Calculated properties

HSE06 with independent particles, at long wavelengths predicts that AgMgF₅ (space group Imma) has a long-wavelength birefringence in the independent-particle approximation with HSE06 bands of 0.346 and a long-wavelength refractive index (HSE06-IPA) of 1.57.